1. Ti₄CrN₅ (I4/m, #87): LDA net magnetic moment 0.17 μB/atom
2. CoNi3B2 (Fmm2), -3% uniaxial strain along [001]: PBE net magnetic moment 0.15 μB/atom
3. ScVNb₂O₈ (C222, #21), in the unit cell of ScAlNb₂O₈: HSE06 net magnetic moment 0.17 μB/atom
4. Sc₅Mn₄Si₆ (Immm, #71): PBE net magnetic moment 0.59 μB/atom
5. cuprous chromite (C2/m, #12), uniaxial [001] strain of +0.8%: r²SCAN net magnetic moment 0.00 μB/atom
6. Co₃Pd₂ (I4/mmm, #139), (110)-layered antiferromagnetic order: LDA net magnetic moment 0.00 μB/atom
7. Y₂NiAlO₆ (P4/mmm, #123), pressure: 4.5 GPa: PBE (remark: doubtful) net magnetic moment 0.04 μB/atom
8. LaHo3N4 (Pm-3m): HSE06+D3(BJ) net magnetic moment 1.50 μB/atom
9. V₃O₇F (Cmmm, #65): r²SCAN net magnetic moment 0.00 μB/atom
10. Fe₂NiPdB₄ (Pm, #6): PBEsol net magnetic moment 0.03 μB/atom
11. NiVNb2O8 (Cm): PBE+U net magnetic moment 0.08 μB/atom
12. Li₄MnFe₃O₈ (P1̄, #2): r²SCAN net magnetic moment 0.06 μB/atom